DFT results

Mn2TaGa (P4/mmm)
functional: DFT (r2SCAN)
⟨q_Bader⟩(Mn): -0.07 e
⟨q_Bader⟩(Ta): 0.58 e
⟨q_Bader⟩(Ga): -0.45 e

CH6GeI3N3 (P21/c)
functional: r2SCAN+rVV10
⟨q_Bader⟩(Ge): 0.74 e
⟨q_Bader⟩(C): 1.87 e
⟨q_Bader⟩(N): -1.30 e
⟨q_Bader⟩(H): 0.47 e
⟨q_Bader⟩(I): -0.50 e

BaMgZnGa (R3m)
functional: DFT (r2SCAN)
⟨q_Bader⟩(Ba): 1.19 e
⟨q_Bader⟩(Mg): 1.38 e
⟨q_Bader⟩(Zn): -1.12 e
⟨q_Bader⟩(Ga): -1.46 e

Hf6CrRu5 (Immm)
functional: DFT (r2SCAN)
⟨q_Bader⟩(Hf): 1.49 e
⟨q_Bader⟩(Cr): -0.37 e
⟨q_Bader⟩(Ru): -1.71 e

Sr6HoSc(BO3)6 (R-3)
functional: DFT (r2SCAN)
⟨q_Bader⟩(Sr): 1.66 e
⟨q_Bader⟩(Ho): 2.26 e
⟨q_Bader⟩(Sc): 2.13 e
⟨q_Bader⟩(B): 2.39 e
⟨q_Bader⟩(O): -1.59 e

GaMo4Te4S4 (F-43m)
functional: DFT (r2SCAN)
⟨q_Bader⟩(Ga): 0.64 e
⟨q_Bader⟩(Mo): 1.07 e
⟨q_Bader⟩(Te): -0.49 e
⟨q_Bader⟩(S): -0.74 e

Gd3CBr5 (P-1)
functional: r2SCAN+rVV10
⟨q_Bader⟩(Gd): 1.70 e
⟨q_Bader⟩(C): -1.48 e
⟨q_Bader⟩(Br): -0.73 e

LaFeIrO6 (P312)
functional: r2SCAN+U
⟨q_Bader⟩(La): 2.29 e
⟨q_Bader⟩(Fe): 1.94 e
⟨q_Bader⟩(Ir): 2.30 e
⟨q_Bader⟩(O): -1.09 e

Ba2Ag3InSb4 (P-4m2)
functional: r2SCAN+rVV10
⟨q_Bader⟩(Ba): 1.34 e
⟨q_Bader⟩(Ag): -0.24 e
⟨q_Bader⟩(In): 0.25 e
⟨q_Bader⟩(Sb): -0.55 e

RbSc5S8 (C2/m)
functional: DFT (r2SCAN)
⟨q_Bader⟩(Rb): 0.86 e
⟨q_Bader⟩(Sc): 1.87 e
⟨q_Bader⟩(S): -1.28 e

Ti6GaSn (Pm-3)
functional: DFT (r2SCAN)
⟨q_Bader⟩(Ti): 0.59 e
⟨q_Bader⟩(Ga): -1.69 e
⟨q_Bader⟩(Sn): -1.85 e

LuScO3 (Pnma)
functional: DFT (r2SCAN)
⟨q_Bader⟩(Lu): 2.19 e
⟨q_Bader⟩(Sc): 2.08 e
⟨q_Bader⟩(O): -1.42 e

KV5Te8 (C2/m)
functional: r2SCAN+rVV10
⟨q_Bader⟩(K): 0.82 e
⟨q_Bader⟩(V): 1.15 e
⟨q_Bader⟩(Te): -0.82 e

KNaPtF6 (P312)
functional: DFT (r2SCAN)
⟨q_Bader⟩(K): 0.93 e
⟨q_Bader⟩(Na): 0.91 e
⟨q_Bader⟩(Pt): 2.02 e
⟨q_Bader⟩(F): -0.64 e

ScCu8Au3 (P3m1)
functional: DFT (r2SCAN)
⟨q_Bader⟩(Sc): 1.66 e
⟨q_Bader⟩(Cu): -0.02 e
⟨q_Bader⟩(Au): -0.49 e

Sr6Cu2N (P21/c)
functional: DFT (r2SCAN)
⟨q_Bader⟩(Sr): 1.11 e
⟨q_Bader⟩(Cu): -2.29 e
⟨q_Bader⟩(N): -2.07 e

La6CrSn2S14 (P1)
functional: DFT (r2SCAN)
⟨q_Bader⟩(La): 1.95 e
⟨q_Bader⟩(Cr): 1.19 e
⟨q_Bader⟩(Sn): 1.60 e
⟨q_Bader⟩(S): -1.15 e

SrCaGa2Sn2 (P63/mmc)
functional: DFT (r2SCAN)
⟨q_Bader⟩(Sr): 1.33 e
⟨q_Bader⟩(Ca): 1.40 e
⟨q_Bader⟩(Ga): -0.46 e
⟨q_Bader⟩(Sn): -0.90 e

Ca3Fe2O7 (Cmc21)
functional: r2SCAN+U
⟨q_Bader⟩(Ca): 1.60 e
⟨q_Bader⟩(Fe): 1.96 e
⟨q_Bader⟩(O): -1.24 e

ScPt2Ge (Cmcm)
functional: DFT (r2SCAN)
⟨q_Bader⟩(Sc): 1.71 e
⟨q_Bader⟩(Pt): -1.01 e
⟨q_Bader⟩(Ge): 0.31 e

C4H12I4PtS2 (P21/c)
functional: r2SCAN+rVV10
⟨q_Bader⟩(Pt): 0.24 e
⟨q_Bader⟩(C): -0.17 e
⟨q_Bader⟩(H): 0.08 e
⟨q_Bader⟩(S): 0.16 e
⟨q_Bader⟩(I): -0.22 e

Tb16B4Br23 (C2/m)
functional: r2SCAN+rVV10
⟨q_Bader⟩(Tb): 1.64 e
⟨q_Bader⟩(B): -2.33 e
⟨q_Bader⟩(Br): -0.74 e

Cs2NaVO4 (P21/m)
functional: DFT (r2SCAN)
⟨q_Bader⟩(Cs): 0.85 e
⟨q_Bader⟩(Na): 0.88 e
⟨q_Bader⟩(V): 2.20 e
⟨q_Bader⟩(O): -1.20 e

Mn(N2H5)Cl3·2H2O (P21/c)
functional: r2SCAN+U+rVV10
⟨q_Bader⟩(N): -0.79 e
⟨q_Bader⟩(H): 0.54 e
⟨q_Bader⟩(Mn): 1.51 e
⟨q_Bader⟩(O): -1.26 e
⟨q_Bader⟩(Cl): -0.75 e